Simulation summary

Compound  System  Functional  Remark  Result
Zn in bcc Mo (at the Σ13 (510)[001] STGB)  solute coverage 1.32 atoms/nm²  RPBE  the same calculation in r2SCAN missed its lab check  segregation energy at the most stable site, relative to the most stable site in bulk Mo (negative = bound) -0.52 eV
W diffusion along the coincidence interface of Mo(110) with Si-terminated 3C-SiC(111)  6:5 heterointerface supercell, azimuthal angle 19.5°, misfit strain of 2.3% and 0.2% accommodated in SiC  r2SCAN meta-GGA  this method missed its lab check; an idealized interface  ΔE for moving the solute from its most stable bulk Mo site to the segregation site (negative = downhill) 0.00 eV